Calculated properties

* K4ZnOS2 (P21/c): HSE06 magnetic moment 0.00 μB/atom
* BeAg2SiSe4 (I-4): r2SCAN magnetic moment 0.00 μB/atom
* ZnSi4C3N2 (Cmc21): r2SCAN magnetic moment 0.00 μB/atom
* Co2FeMg (Fm-3m): r2SCAN magnetic moment 1.34 μB/atom
* Ti9Si7 (I-42m): PBEsol magnetic moment 0.00 μB/atom
* PtP2 (R-3m): HSE06+D3 magnetic moment 0.00 μB/atom
* NaBiSb (P-6m2): r2SCAN+rVV10 magnetic moment 0.00 μB/atom
* InNiCa6 (P21/m): r2SCAN magnetic moment 0.00 μB/atom
* Tl4HgNb2O8 (C2/m): HSE06 magnetic moment 0.00 μB/atom
* InRhSc2 (P4/mmm): r2SCAN magnetic moment 0.00 μB/atom
* NiNbVO6 (C2/m): r2SCAN magnetic moment 0.00 μB/atom
* Co3RuB4 (Pm): r2SCAN magnetic moment 0.00 μB/atom
* In6Au3Cs (P-3m1): r2SCAN magnetic moment 0.00 μB/atom
* AlRuMgB6 (Pbam): r2SCAN magnetic moment 0.00 μB/atom
* Al6BeCa3O13 (R3m): r2SCAN magnetic moment 0.00 μB/atom
* Ti2Ta3Ge3 (P63/mcm): r2SCAN magnetic moment 0.00 μB/atom